PtSnS₄ [C2/m, no. 12] / r2SCAN+rVV10 / χ (monolayer) 4.96 eV / layer height h from lowest to highest nucleus 2.81 Å / interlayer d-spacing of the bulk 5.60 Å / distance of closest approach between atoms of different layers 3.57 Å
α-ZrI2 [P21/m], Zr vacancy, site 2e at 0.69 0.25 0.0, in the growth that favours it most / r2SCAN+rVV10 with HSE06 band edges (remark: further charges may be stable) / ΔEf(q = 0) with the Fermi energy at the VBM 0.68 eV / ΔEf(q = -1) with the Fermi energy at the VBM 1.24 eV / ΔEf(q = -2) with the Fermi energy at the VBM 1.95 eV
SrGa₂Ge₂O₈ [P2₁/c, no. 14], N replacing O, Wyckoff 4e, x = 0.26, y = 0.63, z = 0.0 / HSE06 hybrid DFT (remark: further charges may be stable) / (3+/2+) defect level above the top of the valence band 1.11 eV / (3+/2+) defect level below the bottom of the conduction band 4.04 eV / (2+/0) defect level above the top of the valence band 1.35 eV / (2+/0) defect level below the bottom of the conduction band 3.80 eV / (0/-) defect level above the top of the valence band 3.06 eV / (0/-) defect level below the bottom of the conduction band 2.08 eV
cubic ZnSe, Zn vacancy, defect formation energy minimized over growth conditions / r2SCAN with HSE06 band edges / ΔEf(q = +2) with the Fermi energy at the VBM 1.73 eV / ΔEf(q = -1) with the Fermi energy at the VBM 2.44 eV / ΔEf(q = -2) with the Fermi energy at the VBM 3.42 eV
SbOF3 [P-1] / r2SCAN+rVV10 / energy cost of exfoliation per unit area (ΔE_exf) 11.1 meV Å⁻² / exfoliation energy per atom 35 meV/atom / monolayer ionization energy 10.16 eV
AlN [Fm3̄m, no. 225], interstitial H, defect formation energy minimized over growth conditions / r2SCAN with HSE06 band edges / midgap formation energy 4.05 eV
Al4Sb3As [P-43m], C on Sb's site, in the growth that favours it most / r2SCAN+rVV10 with HSE06 band edges / ΔEf(q = 0) with the Fermi energy at the VBM 2.00 eV / ΔEf(q = -1) with the Fermi energy at the VBM 2.06 eV
wollastonite-type CaGeO₃, small hole polaron / r2SCAN meta-GGA / self-trapping energy EST 0.74 eV / trap level above the valence band edge 2.05 eV / lattice deformation energy 1.31 eV